| crystal | symmetry | system | functional | result |
|---|---|---|---|---|
| Hf<sub>5</sub>Ge<sub>3</sub>O | P6<sub>3</sub>/mcm | non-spin-polarized | r2SCAN | density ρ 12.51 g/cm^3; atomization energy per atom 6.38 eV per atom; D(E<sub>F</sub>) 0.378 per eV per atom |
| Sn<sub>2</sub>Ta | P6<sub>2</sub>22 | - | r2SCAN | density ρ 11.27 g/cm^3; ΔE vs. competing phases 169 meV atom⁻¹; atomization energy per atom 4.69 eV per atom; D(E<sub>F</sub>) 0.57 per eV per atom |
| TbNaSe<sub>2</sub> | R-3m | - | r2SCAN | CBM effective mass 0.50 m_e |
| Sn<sub>2</sub>ZrF<sub>8</sub> | P-1 | - | r2SCAN+rVV10 | bulk elastic modulus 22 GPa |
| Co<sub>2</sub>CeSi<sub>2</sub> | I4/mmm | - | r2SCAN | density ρ 6.84 g/cm^3; ΔE vs. competing phases -75 meV atom⁻¹; atomization energy per atom 5.25 eV per atom; D(E<sub>F</sub>) 0.87 per eV per atom |
| Mg4Mn5Te3O18 | C2/c | (11-1) surface | r2SCAN+U | E<sub>surf</sub> 1.05 J/m^2 |
| InHg<sub>2</sub>AgTe<sub>4</sub> | I-4 | - | derived from HSE06, and from the study of doping limits (r2SCAN+rVV10, against HSE06's band edges) | energy difference between the n-type and p-type doping limits 0.43 eV |
| TaN<sub>8</sub>S<sub>16</sub>As<sub>7</sub>F<sub>48</sub> | C2/m | - | rev-vdW-DF2 | cell volume per atom 16.1 A^3/atom |